DFT results

Task: estimate the r2SCAN-D4//ωB97X-D3(BJ) result for the gas-phase dissociative ionization e⁻ + InMe2(OCH2CF3) → InMe2⁺ + OCH2CF3 + 2 e⁻ (remark: not checked against measurements).
Answer: thermochemical threshold energy at 0 K 9.40 eV

Q: What does r2SCAN+rVV10 give for the etch step (*Ge)GeCl3 + Cl(g) → *Ge• + GeCl4(g) (Cl• breaking the last Ge-Ge back bond; once the site has reacted with 2 Cl2) on Ge(100)-(2×1), with one Cl on each dimer atom (1.28 nm² cell) (remark: this method missed its lab check on barriers; includes the strain of a crowded layer; semilocal DFT tends to lower or remove radicals' barriers)?
A: The activation barrier (from the adsorbed state) is 0.31 eV, the reverse barrier (from the adsorbed products) is 3.50 eV and the overall barrier (largest rise from any state to a later one, desorption included) is 0.34 eV.

Task: estimate the scalar-relativistic CCSD(T) result for an isolated neutral Ni–Ge atom pair (lowest-energy electronic solution found, classical scattering integral over the repulsive part of the pair potential, energy as ECM) (remark: not checked against measurements; less sure, as one determinant describes the pair poorly).
Answer: momentum-transfer cross section (at 100 eV) 3.55 Å² and momentum-transfer cross section (at 300 eV) 2.27 Å²

Task: estimate the ωB97M-V//ωB97X-D3(BJ) result for electron-attachment-induced OH loss from gas-phase SnO(OH) giving SnO⁻ (remark: not checked against measurements).
Answer: thermochemical threshold energy at 0 K 1.36 eV

Task: estimate the r²SCAN result for a Ga atom (bonded to 5 O; 3.30 Å from the defect) at interstitial H (charge -1; as H on metal; nearest metals Zn at 1.6 Å, In at 2.2 Å, Ga at 2.2 Å, Ga at 3.3 Å and Zn at 3.6 Å) in amorphous multicomponent oxide with In, Ga and Zn cations in a mole ratio of 1:2:1 (remark: such values missed their lab check; a learned potential made the glass; usually not the lowest form at this charge; includes a lasting rearrangement of the glass).
Answer: quadrupole coupling C_Q of ⁷¹Ga -14.0 MHz and field-gradient asymmetry η 0.50

Task: estimate the DD-PBE0 + transition-state theory with r2SCAN prefactors result for an O vacancy in amorphous In-Zn oxide (In:Zn = 2:1) (168-atom sample no. 2) (remark: a learned potential made the glass; not checked against measurements).
Answer: log10 of the defect's diffusivity in cm²/s (charge +2, at 100 °C) -15.1, log10 of the defect's diffusivity in cm²/s (charge +2, at 200 °C) -12.1, log10 of the defect's diffusivity in cm²/s (charge +2, at 300 °C) -10.2 and log10 of the defect's diffusivity in cm²/s (charge +2, at 400 °C) -9.0

Q: What does HSE06-D3(BJ)//r2SCAN+rVV10 give for tetrakis(dimethylamido)hafnium adsorbed on a full inhibitor layer of ethanethiol (bound by EtSH + OH* → C2H5S* + H2O; 3.3 per nm²), less one molecule per cell, on amorphous HfO2 with 6.7 OH per 100 Å² of surface (surface cell area 1.19 nm²) (remark: not checked against measurements; one patch of a glass that a learned potential made)?
A: The molecular adsorption energy (negative if bound) is -1.46 eV.

Task: estimate the rev-vdW-DF2//r2SCAN+rVV10 result for an inhibitor layer of CF3COOH (bound by CF3COOH → C2O2F3* + ½ H2) on clean ruthenium (0001) surface (surface cell area 1.57 nm²) (remark: r2SCAN+rVV10 missed its lab check on layers' densities and losses).
Answer: reaction energy per added molecule (from 0 to 0.6 per nm²) -1.36 eV, reaction energy per added molecule (from 0.6 to 1.3 per nm²) -1.47 eV, reaction energy per added molecule (from 1.3 to 1.9 per nm²) -1.61 eV, reaction energy per added molecule (from 1.9 to 2.5 per nm²) -1.53 eV, reaction energy per added molecule (from 2.5 to 3.8 per nm²) -1.56 eV and reaction energy per added molecule (from 3.8 to 4.4 per nm²) -1.57 eV